First-principles data

Within PBEsol, Cd₃SSe₂ in Cm, no. 8 is found to have a mean electron mass of 0.07 electron masses.
Within LDA, an isolated sheet of HfSTe (+1.2% equibiaxial in-plane strain) (remark: doubtful) is found to have a work function of 5.0 eV.
Within LDA, TiTaC2 in P2/m is found to have a density of states within about 0.4 eV of the Fermi level of 0.296 states/eV per atom.
ZnSn₃O₄ in P4mm, no. 99 (fixed CdSn₃O₄ cell) was studied in PBE+D3(BJ), where its theoretical band gap equals 1.2 eV.